{"formula": "Sr4PbS5", "sg": "I4/m", "xc": "r2SCAN", "remark": "doubtful", "mean electron mass [m_e]": 0.46}
{"formula": "Mg2SnSiAs4", "sg": "I-4, #82", "case": "(100) plane strained biaxially by -1%", "xc": "GLLB-SC", "remark": "doubtful", "mean electron mass [m_e]": 0.16}
{"formula": "C2H6Se6", "sg": "P2_1/c, #14", "case": "[010] axis strained uniaxially by -0.5%", "xc": "HSE06+D3", "mean electron mass [m_e]": 1.79}
{"formula": "M-type lutetium tantalate", "xc": "HSE06", "mean electron mass [m_e]": 1.43}
{"formula": "MgCdZn2O4", "sg": "Cmmm, #65", "xc": "rSCAN", "mean electron mass [m_e]": 0.22}
{"formula": "Ca2CdO3", "sg": "P-3m1", "case": "on the lattice of Ca2MgO3", "xc": "PBEsol+D3(BJ)", "mean electron mass [m_e]": 0.41}
{"formula": "C16H11ClO", "sg": "P1, #1", "case": "[010] axis strained uniaxially by +0.75%", "xc": "HSE06+D3(BJ)", "remark": "doubtful: the cell may not be fully relaxed", "mean electron mass [m_e]": 5.61}
{"formula": "YLiO2", "sg": "P63/mmc", "xc": "AM05", "mean electron mass [m_e]": 0.50}